DFT results

Task: estimate the LAK on r²SCAN geometries result for a Ga atom (bonded to 4 O and 1 H; to 5 O without the defect; 1.98 Å from the defect) at an O vacancy holding two H (charge 0; as two H on metals; the missing O was bonded to 3 Ga; nearest metals Ga at 1.7 Å, Ga at 2.1 Å, Ga at 2.9 Å, Ga at 3.2 Å and Ga at 3.5 Å) in amorphous Ga2O3 (a-Ga2O3) (remark: such values missed their lab check; a learned potential made the glass).
Answer: quadrupole interaction constant C_Q of the ⁷¹Ga nucleus 31.9 MHz

Q: What does r2SCAN give for a Ga atom (bonded to 4 O; 2.85 Å from the defect) at interstitial H (charge -1; as a hydroxyl; nearest metals Ga at 2.4 Å, Ga at 2.5 Å, Ga at 2.5 Å, Ga at 2.7 Å and Ga at 2.8 Å) in amorphous indium-gallium oxide (1:5 In:Ga) (remark: such values missed their lab check; a learned potential made the glass; metals trap two of the electrons, and in HSE06 such forms are almost never as stable as charge +1)?
A: The quadrupole interaction constant C_Q of the ⁷¹Ga nucleus is 12.8 MHz and the quadrupolar asymmetry is 0.25.

Task: estimate the HSE06 on r²SCAN geometries result for a Ga atom (bonded to 4 O; 3.28 Å from the defect) at an O vacancy (charge 0; the missing O was bonded to 3 Ga; nearest metals Ga at 1.6 Å, Ga at 1.7 Å, Ga at 2.3 Å, Ga at 3.2 Å and Ga at 3.3 Å) in amorphous gallium-zinc oxide (5:1 Ga:Zn) (remark: such values missed their lab check; a learned potential made the glass; includes a lasting rearrangement of the glass).
Answer: quadrupole interaction constant C_Q of the ⁷¹Ga nucleus -20.9 MHz

Q: What does HSE06 on r²SCAN geometries give for a Ga atom (bonded to 5 O; 3.87 Å from the defect) at an O vacancy with one H 3.0 Å away (charge -1; as H on metal; the missing O was bonded to 2 Ga and 2 Zn; the metals nearest to the vacant site are Ga at 1.1 Å, Ga at 1.7 Å, Zn at 2.5 Å, Ga at 3.2 Å and Zn at 3.4 Å) in amorphous gallium-zinc oxide (2:1 Ga:Zn) (remark: such values missed their lab check; a learned potential made the glass; metals trap two of the electrons; includes a lasting rearrangement of the glass; the sign means little, as η is near 1)?
A: The quadrupole interaction constant C_Q of the ⁷¹Ga nucleus is 4.9 MHz.

Task: estimate the HSE06 on r²SCAN geometries result for a Ga atom (bonded to 4 O; to 5 O without the defect; 2.22 Å from the defect) at an O vacancy holding one H (charge +1; as H on metal; the missing O was bonded to 1 In and 3 Ga; nearest metals Ga at 1.9 Å, Ga at 1.9 Å, Ga at 2.2 Å, In at 2.3 Å and Ga at 3.4 Å) in amorphous indium-gallium oxide (1:2 In:Ga) (remark: such values missed their lab check; a learned potential made the glass; the sign means little, as η is near 1).
Answer: quadrupole interaction constant C_Q of the ⁷¹Ga nucleus -20.7 MHz

Q: What does r2SCAN give for a Ga atom (bonded to 5 O; to 6 O without the defect; 3.65 Å from the defect) at an O vacancy holding one H (charge +1; as H on metal; the missing O was bonded to 1 In, 2 Ga and 1 Zn; nearest metals Ga at 1.8 Å, In at 2.3 Å, Ga at 2.8 Å, Zn at 2.9 Å and Zn at 3.2 Å) in amorphous oxide with a metal composition of In:Ga:Zn = 1:4:1 (remark: such values missed their lab check; a learned potential made the glass)?
A: The quadrupole interaction constant C_Q of the ⁷¹Ga nucleus is 19.4 MHz and the quadrupolar asymmetry is 0.37.

Q: What does r2SCAN give for a Ga atom (bonded to 6 O; to 5 O without the defect; 2.41 Å from the defect) at interstitial H (charge +1; as a hydroxyl; nearest metals Ga at 2.4 Å, In at 2.6 Å, Ga at 2.9 Å, In at 2.9 Å and In at 3.1 Å) in amorphous indium-gallium oxide (2:1 In:Ga) (remark: such values missed their lab check; a learned potential made the glass)?
A: The quadrupole interaction constant C_Q of the ⁷¹Ga nucleus is 17.3 MHz and the quadrupolar asymmetry is 0.33.

Task: estimate the r2SCAN result for a Ga atom (bonded to 4 O at 1.78 to 1.88 Å) in amorphous oxide with a metal composition of In:Ga:Zn = 3:1:1 (quenched, defect-free, sample ID 6) (remark: such values missed their lab check; a learned potential made the glass).
Answer: quadrupole interaction constant C_Q of the ⁷¹Ga nucleus 12.8 MHz and quadrupolar asymmetry 0.81

Q: What does HSE06 on r²SCAN geometries give for a Ga atom (bonded to 4 O at 1.82 to 1.88 Å) (the 2nd highest in coupling of 3 such) in amorphous gallium-zinc oxide (1:1 Ga:Zn) (quenched, defect-free, sample ID 5) (remark: such values missed their lab check; a learned potential made the glass)?
A: The quadrupole interaction constant C_Q of the ⁷¹Ga nucleus is 8.6 MHz.

Task: estimate the r2SCAN result for a Ga atom (bonded to 4 O; 2.72 Å from the defect) at interstitial H (charge -1; as H on metal; nearest metals Ga at 1.6 Å, Ga at 2.7 Å, Ga at 2.9 Å, Zn at 3.2 Å and Zn at 3.4 Å) in amorphous oxide with a metal composition of In:Ga:Zn = 1:2:1 (remark: such values missed their lab check; a learned potential made the glass; usually not the lowest form at this charge).
Answer: quadrupole interaction constant C_Q of the ⁷¹Ga nucleus -16.1 MHz and quadrupolar asymmetry 0.50

Q: What does LAK on r²SCAN geometries give for a Ga atom (with a share of the trapped electrons; neighbours O at 1.87, 1.88 and 1.97 Å; nearest metal In at 2.67 Å; 1.79 Å from the defect) at an O vacancy holding one H (charge -1; as H on metal; the missing O was bonded to 1 In and 2 Ga; nearest metals In at 1.8 Å, Ga at 1.8 Å, Ga at 2.4 Å, Zn at 2.8 Å and In at 2.9 Å) in amorphous oxide with a metal composition of In:Ga:Zn = 2:3:1 (remark: such values missed their lab check; a learned potential made the glass; metals trap two of the electrons, and in HSE06 such forms are almost never as stable as charge +1)?
A: The quadrupole interaction constant C_Q of the ⁷¹Ga nucleus is 19.1 MHz and the quadrupolar asymmetry is 0.52.